Calculated properties

Q: What does PET-OMAD-S+D3(BJ) (machine-learned potential) give for Bi2OS2 in P4/nmm, no. 129?
A: The V/N is 20.7 Å³ per atom.

Task: estimate the PBE+D3(BJ) result for SnSiO4 in P-421m (remark: doubtful: it includes the strain energy of another functional's geometry).
Answer: formation energy per atom -2.10 eV/atom

Task: estimate the PBEsol result for In substituting for Fe in calcite-type FeBO3 in R-3c (1 in 8).
Answer: lattice parameter a 4.649 angstrom, lattice parameter c 14.49 angstrom, mean distance between the dopant and its 6 nearest neighbours 2.138 angstrom and volumetric strain based on volume per atom 2.796 %

Q: What does PBE give for the (100) surface of ScBS3 in I-4m2 (5.1 Å film) (remark: doubtful: it includes the strain energy of another functional's geometry)?
A: The surface energy is 0.87 J/m^2.

Q: What does PBEsol give for alpha-cristobalite SiO2 (001) in P4_12_12, no. 92 (8.8 Å thick)?
A: The conduction band minimum below the vacuum level is 4.42 eV.
As measured, SiO2 (phase not stated) has an electron affinity of 0.9 eV.

Q: What does LDA give for pyrargyrite Ag3SbS3?
A: The lattice parameter a is 10.44 angstrom and the lattice parameter c is 9.091 angstrom.
Experiment gives it a = 11.058, c = 8.698 Å (298 K).

Q: What does PBE give for O_N (next to 4 Al) in Al2Ga3InN6 in P3m1, no. 156 (1 out of 18) (remark: doubtful)?
A: The theoretical widest band gap in the vicinity of the Fermi level is 0.360 eV.

Q: What does PET-OMat-S (machine-learned potential) give for FeMnGe4 in I422, no. 97?
A: The lowest zone-center optical phonon frequency (negative if imaginary) is 126.5 cm-1.

Q: What does PBE give for LiBS2 in I-42d, no. 122?
A: The V/N is 14.9 Å³ per atom.

Task: estimate the HSE06@PBE result for InP (110) (12.6 Å thick).
Answer: theoretical E_g^dir 1.617 eV
In experiments on bulk InP (sphalerite, F-43m), the band gap is 1.35 eV (at Γ).

Q: What does PBEsol give for orthorhombic PtSi (001) (11.8 Å thick)?
A: The WF is 4.76 eV.
When PtSi (Pnma) is measured, the work function is 4.97 eV.

Q: What does AM05 give for Sn_Si in tetragonal WSi2 in I4/mmm, no. 139 (25% Sn-doped, under +2% (001) epitaxial strain)?
A: The DOS near E_F (about ±0.4 eV) is 0.176 states/eV per atom.

Q: What does WC give for RuTeSe in P2_13, no. 198?
A: The V/N is 20.2 Å³ per atom.

Task: estimate the PBEsol result for MoP2 (100) in C2/m, no. 12 (11.1 Å thick).
Answer: ⟨d_NN⟩ 2.396 angstrom, slab thickness between the outermost nuclei 9.290 angstrom and closest atom–atom distance 2.237 angstrom

Q: What does MACE-MPA-0 (machine-learned potential) give for GaAlIn2O6 in R3, no. 146?
A: The transverse elastic wave velocity in the polycrystal is 3.571 km/s and the Debye temperature derived from elastic moduli is 533.4 K.

Task: estimate the PBEsol result for HfOS (001) in P2_13, no. 198 (11.3 Å thick) (remark: doubtful).
Answer: closest atom–atom distance 1.910 angstrom

Q: What does rev-vdW-DF2 give for MoNbSSe3 in P3m1, no. 156 (remark: doubtful)?
A: The DOS near E_F (about ±0.4 eV) is 0.418 states/eV per atom.

Task: estimate the SevenNet-l3i5+D3(BJ) (machine-learned potential) result for NbBiTe4 (110) in Imma, no. 74 (8.5 Å thick).
Answer: surface energy 0.33 J/m^2

Task: estimate the HSE06@PBE result for Zn2SeTe (11-20) in P3m1, no. 156 (4.1 Å thick).
Answer: conduction band minimum below the vacuum level 2.66 eV

Q: What does PW91 give for Eu4SeS3 in Pm-3m, no. 221?
A: The total magnetic moment per atom is 3.47 Bohr magnetons per atom.

Q: What does revPBE give for neutral C_i in NbTa2C3 in I4/mmm, no. 139 (30-atom host supercell, chemical potentials taken from the elemental phases) (remark: doubtful: it includes the strain energy of another functional's geometry)?
A: The E_f is 5.47 eV.

Task: estimate the RPBE result for the (100) surface of Al5PAs4 in Imm2 (6.0 Å film).
Answer: ionisation energy 5.12 eV

Task: estimate the HSE06@PBE result for the (001) surface of Na3AsS4 in I-43m (17.5 Å film).
Answer: ionisation energy 6.66 eV

Task: estimate the PBEsol result for monoclinic TcO2 (010) (7.1 Å thick).
Answer: ⟨d_NN⟩ 1.905 angstrom, slab thickness between the outermost nuclei 6.913 angstrom and closest atom–atom distance 1.845 angstrom